[r2SCAN+rVV10] film of P6̄m2 MoP (0001) on P6₃/mmc Ru (0001), coincidence cell 4: work per unit area to separate the interface into two free surfaces = 5.67 J/m2, shortest distance across the interface = 2.47 Å, work function difference (MoP minus Ru) = -0.867 eV
[r2SCAN+rVV10] P6/mmm BaAg5(0001) on I4/mmm VNi3(112): work per unit area to separate the interface into two free surfaces = 2.66 J/m2, shortest distance across the interface = 2.45 Å, work function difference (BaAg₅ minus VNi₃) = -0.942 eV
[r2SCAN+rVV10] film of I4₁/amd Sn (100) on Pm3̄m HfIr₃ (110), coincidence cell 4: work per unit area to separate the interface into two free surfaces = 3.80 J/m2, shortest distance across the interface = 2.63 Å, work function difference (Sn minus HfIr₃) = -0.682 eV
[r2SCAN+rVV10] film of Fd3̄m CoAl₂O₄ (100) on Fd3̄m Ge (100): work per unit area to separate the interface into two free surfaces = 1.65 J/m2, shortest distance across the interface = 1.85 Å, interface dipole Δ = 1.31 eV